DFT results

formula	space group	case	method	result
Cs₂GeSbAs	P1̄, no. 2	temperature: 300	r2SCAN+rVV10	four-phonon (4ph) share of scattering among the phonons responsible for heat transport at 300 K from the Peierls–Boltzmann equation in r2SCAN 11 %; phonon mean free path at 50% cumulative lattice thermal conductivity at 300 K (BTE, r2SCAN) 11.9 nm
Ag2CuAsS4	Pmn21	temperature: 300	r2SCAN	four-phonon (4ph) share of scattering among the phonons responsible for heat transport at 300 K from the Peierls–Boltzmann equation in r2SCAN 27 %; phonon mean free path at 50% cumulative lattice thermal conductivity at 300 K (BTE, r2SCAN) 23.0 nm
delafossite CuInO₂	R3̄m, no. 166	temperature: 300	r2SCAN	four-phonon (4ph) share of scattering among the phonons responsible for heat transport at 300 K from the Peierls–Boltzmann equation in r2SCAN 10 %; phonon mean free path at 50% cumulative lattice thermal conductivity at 300 K (BTE, r2SCAN) 149.3 nm
RbRh₂TaO₆	R3̄, no. 148	temperature: 300	r2SCAN	four-phonon (4ph) share of scattering among the phonons responsible for heat transport at 300 K from the Peierls–Boltzmann equation in r2SCAN 9 %; phonon mean free path at 50% cumulative lattice thermal conductivity at 300 K (BTE, r2SCAN) 4.5 nm
Hg₃Cd₃Sb₂Br₆	P3̄m1, no. 164	-	r2SCAN+rVV10	four-phonon (4ph) share of scattering among the phonons responsible for heat transport at 300 K from the Peierls–Boltzmann equation in r2SCAN 16 %; largest principal value of the r2SCAN BTE lattice thermal conductivity tensor at 300 K 0.90 W m-1 K-1
Cs₄CuAgP₂	C2/m, no. 12	temperature: 300	r2SCAN	four-phonon (4ph) share of scattering among the phonons responsible for heat transport at 300 K from the Peierls–Boltzmann equation in r2SCAN 16 %; phonon mean free path at 50% cumulative lattice thermal conductivity at 300 K (BTE, r2SCAN) 6.1 nm
Ba₂La₂MgW₂O₁₂	R3̄, no. 148	temperature: 300	r2SCAN	four-phonon (4ph) share of scattering among the phonons responsible for heat transport at 300 K from the Peierls–Boltzmann equation in r2SCAN 8 %; phonon mean free path at 50% cumulative lattice thermal conductivity at 300 K (BTE, r2SCAN) 36.2 nm
ThAgAsO	P4/nmm	temperature: 300	r2SCAN	four-phonon (4ph) share of scattering among the phonons responsible for heat transport at 300 K from the Peierls–Boltzmann equation in r2SCAN 11 %; phonon mean free path at 50% cumulative lattice thermal conductivity at 300 K (BTE, r2SCAN) 10.5 nm
CuGaGe₂P₄	I4̄, no. 82	temperature: 300	r2SCAN	four-phonon (4ph) share of scattering among the phonons responsible for heat transport at 300 K from the Peierls–Boltzmann equation in r2SCAN 10 %; phonon mean free path at 50% cumulative lattice thermal conductivity at 300 K (BTE, r2SCAN) 393.5 nm
LiSi₂P₅	C2/m, no. 12	temperature: 300	r2SCAN+rVV10	four-phonon (4ph) share of scattering among the phonons responsible for heat transport at 300 K from the Peierls–Boltzmann equation in r2SCAN 22 %; phonon mean free path at 50% cumulative lattice thermal conductivity at 300 K (BTE, r2SCAN) 24.4 nm
Na3AlP2	Ibam	temperature: 300	r2SCAN	four-phonon (4ph) share of scattering among the phonons responsible for heat transport at 300 K from the Peierls–Boltzmann equation in r2SCAN 19 %
RuAsTe	P2₁/c, no. 14	temperature: 300	r2SCAN	four-phonon (4ph) share of scattering among the phonons responsible for heat transport at 300 K from the Peierls–Boltzmann equation in r2SCAN 3 %; phonon mean free path at 50% cumulative lattice thermal conductivity at 300 K (BTE, r2SCAN) 82.3 nm
KLa2PaO6	P63/mmc	temperature: 300	r2SCAN	four-phonon (4ph) share of scattering among the phonons responsible for heat transport at 300 K from the Peierls–Boltzmann equation in r2SCAN 8 %; phonon mean free path at 50% cumulative lattice thermal conductivity at 300 K (BTE, r2SCAN) 13.4 nm
PdPt2S6	P-3m1	temperature: 300	r2SCAN+rVV10	four-phonon (4ph) share of scattering among the phonons responsible for heat transport at 300 K from the Peierls–Boltzmann equation in r2SCAN 5 %; phonon mean free path at 50% cumulative lattice thermal conductivity at 300 K (BTE, r2SCAN) 178.6 nm
ZrO₂	P4₂/nmc, no. 137	temperature: 300, grain: 20	r2SCAN	four-phonon (4ph) share of scattering among the phonons responsible for heat transport at 300 K from the Peierls–Boltzmann equation in r2SCAN 12 %; phonon mean free path at 50% cumulative lattice thermal conductivity at 300 K (BTE, r2SCAN) 3.0 nm
SnTaN₃	Cc, no. 9	temperature: 300, grain: 50	r2SCAN	four-phonon (4ph) share of scattering among the phonons responsible for heat transport at 300 K from the Peierls–Boltzmann equation in r2SCAN 11 %; phonon mean free path at 50% cumulative lattice thermal conductivity at 300 K (BTE, r2SCAN) 75.6 nm; bulk-normalised phonon thermal conductivity κph/κph,bulk at grain size d = 50 nm and T = 300 K (r2SCAN) 43 %